Computed values

Formula; Symmetry; System; Functional; Remark; Surface energy per unit area [J/m2]; experiment
HfSiO4; Cmmm; (010) surface, 9.8 Å film; PET-OMAD-S (machine-learned potential); -; 1.55; -
CoSe(11-20) surface; P6_3/mmc, #194; 5.3 Å thick layer; SevenNet-l3i5 (machine-learned potential); -; 0.46; -
ScInO3(11-20) surface; R3c, #161; 10.8 Å thick layer; r2SCAN; -; 1.56; -
NiAs-type CrSb(10-10) surface; -; 10.1 Å thick layer; MACE-MPA-0 (machine-learned potential); -; 0.85; -
Sr2ZrTiO6; I4/m; (100) surface, 8.4 Å film; PBE; doubtful: it includes the strain energy of another functional's geometry; 1.00; -
HfZr2N3; P-3m1; (10-10) surface, 8.3 Å film; MACE-MPA-0 (machine-learned potential); -; 2.31; -
InGa2P2As(010) surface; Imm2, #44; 6.0 Å thick layer; PW91; -; 0.68; -
ferroelectric orthorhombic ZrO2(100) surface; -; 5.3 Å thick layer; AM05; doubtful: it includes the strain energy of another functional's geometry; 1.24; ZrO2 (monoclinic, P21/c): mean surface energy = 3.4 J/m² (surface enthalpy, anhydrous surface, averaged over facets, calorimetry on nanoparticles)